Calculated properties

- orthorhombic Pd2In [Pnma]: GGA-PBEsol density of states within about 0.4 eV of the Fermi energy 0.405 states/eV per atom
- orthorhombic Y9ZnGa2 [Cmmm]: HISS density of states within about 0.4 eV of the Fermi energy 0.826 states/eV per atom
- Cu8Al3 [C2/m]: GGA-PBEsol density of states within about 0.4 eV of the Fermi energy 0.274 states/eV per atom
- monoclinic Ag5BiO5 [C2/m]: GGA-PBEsol density of states within about 0.4 eV of the Fermi energy 0.333 states/eV per atom
- hexagonal NbW3S2Se6 [P-6m2]: v2-sregTM density of states within about 0.4 eV of the Fermi energy 0.198 states/eV per atom
- orthorhombic MnFeCo20Pd2 [Amm2]: GGA-PBEsol (remark: doubtful: the cells may be in different spin or electronic states, so their differences needn't come from the stated change) density of states within about 0.4 eV of the Fermi energy 1.161 states/eV per atom, electron spin polarization in an energy window around EF -31.25 %, largest local magnetic moment (spin contribution) 2.295 μ_B
- monoclinic La4IrO7 [C2/m], external pressure of 8 GPa: vdW-DF-cx density of states within about 0.4 eV of the Fermi energy 0.240 states/eV per atom
- monoclinic RbCoSe2 [C2/c]: r²SCAN density of states within about 0.4 eV of the Fermi energy 0.606 states/eV per atom, largest local magnetic moment (spin contribution) 1.907 μ_B